Computed values

According to DFT-PBEsol, ZnCoO₃ (R-3) (ε_[0001] = -0.5%, uniaxial) has a largest spin moment on one atom of 0.656 μB, an energy relative to the unstrained cell of 0.207 meV/atom and a uniaxial stress, positive in tension of -0.913 GPa.
According to DFT (r2SCAN), NiMnK₁₄O₉ (P3) has a largest spin moment on one atom of 4.390 μB.
At the DFT-PBEsol level, NiFeP (Pm) ((010) plane strained biaxially by -1%) shows a largest spin moment on one atom of 2.055 μB.
At the PBE+U level, Co2Zn2Ta2O9 (P-3c1) shows a largest spin moment on one atom of 2.710 μB.